1. LaPd2Ge in Pnma: r²SCAN formation energy per atom -0.91 eV/atom
2. TaIr3Ba4O12 in #166: r²SCAN formation energy per atom -2.28 eV/atom
3. Ga2Mg2Se3S2 in #164: r2SCAN+rVV10 formation energy per atom -1.14 eV/atom
4. CdDy2Te4 in #227: r2SCAN+rVV10 formation energy per atom -1.32 eV/atom
5. AgPtAsS2 in Cmc21: r²SCAN formation energy per atom -0.37 eV/atom
6. PtScP in #62: r²SCAN formation energy per atom -1.35 eV/atom
7. Pd3ZnO6 in #65: r²SCAN formation energy per atom -0.77 eV/atom
8. BiBa2O4 in #139: r²SCAN formation energy per atom -2.23 eV/atom
9. 2H-MoSeS in P63mc: r2SCAN+rVV10 formation energy per atom -0.87 eV/atom
10. ZnV2O2F8 in P-1: r2SCAN+rVV10 formation energy per atom -2.84 eV/atom
11. Mn2CuF9 in #164: r2SCAN+U formation energy per atom -2.41 eV/atom
12. Cu2MgSn3S8 in R-3m: r²SCAN formation energy per atom -0.66 eV/atom